Simulation summary

## h-BN in P63/mmc, B on N's site next to Be on B's site, at the measured lattice, charge 0, spin 1/2, about Cs symmetry, nucleus: B with 2 B at 1.59 Å, part of the defect and with the most spin
HSE06 hybrid DFT results
remark: in a test radical the isotropic part was over 25% off the all-electron value
isotropic hyperfine parameter a for ¹¹B: 70.5 MHz
¹¹B anisotropic hyperfine constant b (A∥ = a + 2b): 34.4 MHz

## quartz (silica) in P3₂21, B–Na defect pair (B_Si–Naᵢ), charge -1, spin 1/2, about C1 symmetry, nucleus: B with 4 O at 1.44 to 1.51 Å, part of the defect, 5.3 Å from the atom with the most spin
DD-PBE0 on HSE06 geometries results
remark: this charge is never the stable one
isotropic hyperfine parameter a for ¹¹B: 0.02 MHz
¹¹B anisotropic hyperfine constant b (A∥ = a + 2b): 0.15 MHz
¹¹B quadrupolar coupling constant CQ: -0.73 MHz
N↑ − N↓ in the atom's Voronoi cell: 0.000 electrons

## gallium nitride, Al–B defect pair (AlGa–BGa), charge +1, spin 1/2, about Cs symmetry, nucleus: B with 3 N at 1.53 Å, part of the defect, 2.77 Å from the atom with the most spin
HSE06 hybrid DFT results
remark: in a test radical the isotropic part was over 25% off the all-electron value
isotropic hyperfine parameter a for ¹¹B: 0.03 MHz
¹¹B anisotropic hyperfine constant b (A∥ = a + 2b): 0.68 MHz

## 3C-silicon carbide, B–C defect pair (BSi–CSi), 3C polytype, charge 0, spin 1/2, about Cs symmetry, nucleus: B with 3 C at 1.64 Å, part of the defect, 2.61 Å from the atom with the most spin
r2SCAN on HSE06 geometries results
remark: in a test radical the isotropic part was over 25% off the all-electron value
isotropic hyperfine parameter a for ¹¹B: 0.57 MHz
¹¹B anisotropic hyperfine constant b (A∥ = a + 2b): 1.49 MHz

## C in Fd-3m, B on C's site next to Mg on C's site, charge 0, spin 1/2, about Cs symmetry, nucleus: B with 3 C at 1.52 Å and 1 Mg at 1.88 Å, part of the defect, 3.24 Å from the atom with the most spin
HSE06 hybrid DFT results
remark: in a test radical the isotropic part was over 25% off the all-electron value
isotropic hyperfine parameter a for ¹¹B: -5.63 MHz
¹¹B anisotropic hyperfine constant b (A∥ = a + 2b): 0.54 MHz

## zinc-blende GaAs in F-43m, B on Ga's site next to O on As's site, charge 0, spin 1/2, about C3v symmetry, nucleus: B with 3 As at 2.06 Å, part of the defect and with the most spin
HSE06 hybrid DFT results
remark: this charge is never the stable one; in a test radical the isotropic part was over 25% off the all-electron value
isotropic hyperfine parameter a for ¹¹B: 117 MHz
¹¹B anisotropic hyperfine constant b (A∥ = a + 2b): 31.5 MHz